DFT results

## reaction Ru(C2H5)Cp(CO)2* → Ru(C2H4)Cp(CO)2* + H* on Ru(0001) precovered with 10.1 H per nm², lateral cell area: 1.59 nm²
r2SCAN+rVV10//rev-vdW-DF2 results
remark: the same calculation in rev-vdW-DF2 missed its lab check on clean surfaces' barriers; the search may have missed a lower arrangement of the layer
activation barrier from the adsorbed reactant: 0.78 eV
energy of the transition state relative to the gas-phase reactant: -2.14 eV
energy of the transition state less that on the clean surface, both relative to the gas: 0.46 eV

## H-elimination step cyclo[CH₂CH₂CH₂CH₂CH₂CH₂CH₂CH]* → cyclo[CH₂CH₂CH₂CH₂CH₂CH₂CHCH]* + H* on an Ir(111) slab
optB88-vdW//rev-vdW-DF2 results
remark: the same calculation in rev-vdW-DF2 missed its lab check
activation barrier from the adsorbed reactant: 0.47 eV

## loss of one F atom from adsorbed SiF₂CH₃ to the surface, forming SiFCH₃* and F*, on Si-terminated CoSi₂(111)
r2SCAN+rVV10//rev-vdW-DF2 results
remark: the same calculation in rev-vdW-DF2 missed its lab check
activation barrier from the adsorbed reactant: 0.46 eV

## reaction Al(CH3)2(Cp)* → Al(CH3)(Cp)* + CH3* on Al-terminated Al3Ta(110)
RPBE//rev-vdW-DF2 results
remark: only an estimate, as no saddle converged
activation barrier from the adsorbed reactant: 0.65 eV
energy of the transition state relative to the gas-phase reactant: 0.48 eV

## cleavage reaction C₂H₂(a) → 2 CH(a) on the CO-covered Rh(111) facet (6.0 CO per square nanometre), lateral cell area: 1.01 nm²
optB88-vdW//rev-vdW-DF2 results
remark: the same calculation in rev-vdW-DF2 missed its lab check on clean surfaces' barriers
activation barrier from the adsorbed reactant: 0.75 eV
reverse activation barrier from the separately adsorbed products: 1.06 eV

## reaction Al(N(CH3)2)2(iPr-amd)* → Al(N(CH3)2)2* + iPr-amd* on Al/Co-terminated CoAl(110), iPr-amd: N,N'-diisopropylacetamidinate
r2SCAN+rVV10//rev-vdW-DF2 results
remark: the same calculation in rev-vdW-DF2 missed its lab check; the slab's lower magnetic state isn't used
activation barrier from the adsorbed reactant: 0.00 eV
energy of the transition state relative to the gas-phase reactant: -2.07 eV

## O-elimination step cyclo[CH(O)CH₂CHCHCHCH₂CH₂CH]* → cyclo[CH₂CH₂CHCHCH₂CHCHCH]* + O* on an Cu(111) slab
rev-vdW-DF2 results
remark: this method missed its lab check
activation barrier from the adsorbed reactant: 0.84 eV

## the reaction C2H5* → CH3* + CH2* on Al/Sc-terminated Al3Sc(111)
rev-vdW-DF2 results
remark: this method missed its lab check
activation barrier from the adsorbed reactant: 1.80 eV

## the reaction MoO(OH)Br2* → MoOBr2* + OH* on Mo(111)
RPBE//rev-vdW-DF2 results
activation barrier from the adsorbed reactant: 0.20 eV

## the reaction SiH3* → SiH2* + H* on Ni-terminated δ-Ni2Si(100) (axes b < a < c)
RPBE//rev-vdW-DF2 results
activation barrier from the adsorbed reactant: 0.37 eV

## decomposition of adsorbed SiBr₂Cl to adsorbed SiBrCl and adsorbed Br on silicon-terminated TiSi(210) (indexed with b < c < a)
rev-vdW-DF2 results
remark: this method missed its lab check
activation barrier from the adsorbed reactant: 0.08 eV

## the reaction TiI2* → TiI* + I* on Si/Ti-terminated C54-TiSi2(131) (axes a < b < c)
r2SCAN+rVV10//rev-vdW-DF2 results
remark: the same calculation in rev-vdW-DF2 missed its lab check
activation barrier from the adsorbed reactant: 0.82 eV